DFT results

Task: estimate the DFT (PBEsol) result for CoCdO<sub>3</sub> (cobalt cadmium oxide) (R-3, No. 148).
Answer: DOS within ~0.2 eV of E<sub>F</sub> 0.473 states/eV per atom and largest local magnetic moment (spin contribution) 0.764 Bohr magnetons

Q: What does DFT-LDA give for L11 CuNi (R-3m, No. 166) (+1% isotropic strain within the (0001) plane) (remark: doubtful)?
A: The DOS within ~0.2 eV of E<sub>F</sub> is 0.856 states/eV per atom.

Task: estimate the DFT (PBEsol) result for Co<sub>2</sub>GeLaSi (I4mm, No. 107) (-2.25% biaxial strain in (110), no Poisson relaxation).
Answer: DOS within ~0.2 eV of E<sub>F</sub> 0.746 states/eV per atom, strain energy per atom 15.74 meV/atom and ⟨σ<sub>∥</sub>⟩ (tension positive) -7.397 GPa

Q: What does DFT (PBEsol) give for Ni2Pd4Ge2Si (Pm)?
A: The DOS within ~0.2 eV of E<sub>F</sub> is 0.252 states/eV per atom.

Task: estimate the DFT (r2SCAN) result for Heusler GeLiPd<sub>2</sub> (Fm-3m, No. 225).
Answer: DOS within ~0.2 eV of E<sub>F</sub> 0.420 states/eV per atom and average Fermi velocity 7.692 10⁵ m/s

Q: What does BLYP give for Ga2NP (R3m)?
A: The DOS within ~0.2 eV of E<sub>F</sub> is 0.080 states/eV per atom.

Task: estimate the DFT (PBE) result for Hf3Ti2N5 (R-3m) (+2% uniaxial strain along [0001]).
Answer: DOS within ~0.2 eV of E<sub>F</sub> 0.368 states/eV per atom, strain energy per atom 4.499 meV/atom and σ (uniaxial, tension positive) 6.823 GPa

Task: estimate the vdW-DF-cx result for rock-salt ZrN (Fm-3m).
Answer: DOS within ~0.2 eV of E<sub>F</sub> 0.327 states/eV per atom and average Fermi velocity 10.42 10⁵ m/s

Q: What does LAK give for intermetallic La<sub>2</sub>In (P6<sub>3</sub>/mmc, No. 194)?
A: The DOS within ~0.2 eV of E<sub>F</sub> is 1.221 states/eV per atom.

Task: estimate the DFT (PBEsol) result for B2 NbRu (Pm-3m, No. 221).
Answer: DOS within ~0.2 eV of E<sub>F</sub> 1.531 states/eV per atom and average Fermi velocity 3.452 10⁵ m/s

Task: estimate the DFT (r2SCAN) result for intermetallic LiMg<sub>2</sub> (P6<sub>3</sub>/mmc, No. 194) (remark: doubtful).
Answer: DOS within ~0.2 eV of E<sub>F</sub> 0.363 states/eV per atom

Task: estimate the r2SCAN+rVV10 result for Ge2SbGaTe5 (P3m1) (-1.5% biaxial strain in the (0001) plane).
Answer: DOS within ~0.2 eV of E<sub>F</sub> 0.298 states/eV per atom

Q: What does DFT (PBE) give for LaPd3B (Pm-3m) (at 4 GPa)?
A: The DOS within ~0.2 eV of E<sub>F</sub> is 0.879 states/eV per atom.

Task: estimate the revPBE result for WMoN<sub>2</sub> (tungsten molybdenum nitride) (P3m1, No. 156) (P = 4 GPa).
Answer: DOS within ~0.2 eV of E<sub>F</sub> 0.351 states/eV per atom

Task: estimate the DFT (PBEsol) result for Si5Ge2Sn3 (R3m) (at 1.5 GPa) (remark: doubtful).
Answer: DOS within ~0.2 eV of E<sub>F</sub> 0.139 states/eV per atom

Q: What does optB88-vdW give for intermetallic Co<sub>4</sub>PtNi<sub>2</sub>Al (R-3m, No. 166)?
A: The DOS within ~0.2 eV of E<sub>F</sub> is 1.384 states/eV per atom, the spin polarisation in the vicinity of the Fermi level is -67.58 % and the largest local magnetic moment (spin contribution) is 1.330 Bohr magnetons.

Task: estimate the DFT (r2SCAN) result for Mn<sub>3</sub>RhN (manganese rhodium nitride) (Pm-3m, No. 221) (+1.2% isotropic strain within the (001) plane) (remark: doubtful).
Answer: DOS within ~0.2 eV of E<sub>F</sub> 1.310 states/eV per atom

Task: estimate the DFT (PBE) result for tetragonal BaFe2As2 (I4/mmm) (-0.8% uniaxial strain along [001]).
Answer: DOS within ~0.2 eV of E<sub>F</sub> 0.685 states/eV per atom, strain energy per atom 0.187 meV/atom and σ (uniaxial, tension positive) -0.427 GPa

Q: What does DFT (PBEsol) give for GeMgSb<sub>2</sub> (R3m, No. 160)?
A: The DOS within ~0.2 eV of E<sub>F</sub> is 0.368 states/eV per atom and the average Fermi velocity is 3.856 10⁵ m/s.

Task: estimate the DFT-LDA result for FeCo2NiB4 (Pm).
Answer: DOS within ~0.2 eV of E<sub>F</sub> 0.336 states/eV per atom, largest local magnetic moment (spin contribution) 0.021 Bohr magnetons and spin polarisation in the vicinity of the Fermi level -14.41 %

Task: estimate the PBE+D3(BJ) result for Pt<sub>2</sub>SSe<sub>3</sub> (Cm, No. 8) (+0.8% isotropic strain within the (100) plane).
Answer: DOS within ~0.2 eV of E<sub>F</sub> 0.202 states/eV per atom, strain energy per atom 1.442 meV/atom and ⟨σ<sub>∥</sub>⟩ (tension positive) 1.591 GPa

Q: What does DFT (PBE) give for CoPdCu (P-3m1) (+0.75% biaxial strain in the (0001) plane)?
A: The DOS within ~0.2 eV of E<sub>F</sub> is 0.950 states/eV per atom, the spin polarisation in the vicinity of the Fermi level is -63.92 % and the largest local magnetic moment (spin contribution) is 1.757 Bohr magnetons.

Task: estimate the LAK result for VAlO<sub>3</sub> (vanadium aluminum oxide) (R-3, No. 148) (-4.5% biaxial strain in (0001), no Poisson relaxation).
Answer: DOS within ~0.2 eV of E<sub>F</sub> 0.225 states/eV per atom, spin polarisation in the vicinity of the Fermi level 100 % and largest local magnetic moment (spin contribution) 1.823 Bohr magnetons

Task: estimate the DFT-LDA result for S<sub>3</sub>TeWZr (P3m1, No. 156).
Answer: DOS within ~0.2 eV of E<sub>F</sub> 0.608 states/eV per atom